Calculated properties

ordered In0.2Al0.2Ga0.6Sb (Pm) was studied in r2SCAN meta-GGA (remark: doubtful: it includes the strain energy of another functional's geometry), where its mixing enthalpy with respect to R3m InGa4Sb5 and R3m InAl4Sb5 equals 0.899 meV per atom. Within B3LYP, ordered In0.2Al0.6Ga0.2Sb (Pm) (remark: doubtful: it includes the strain energy of another functional's geometry) is found to have a mixing enthalpy with respect to R3m InGa4Sb5 and R3m InAl4Sb5 of 0.904 meV per atom.